r2SCAN ΔSCF gives a Zn atom (neighbours O at 1.82, 2.00, 2.02 and 2.04 Å; nearest metal In at 2.77 Å) in amorphous InGaZnO4 of low density (4.75 g/cm³) (defect-free, quenched sample 5) (remark: not checked against measurements; a learned potential made the glass) a zinc 2p core-level binding energy minus its mean value in the film without defects of 0.07 eV.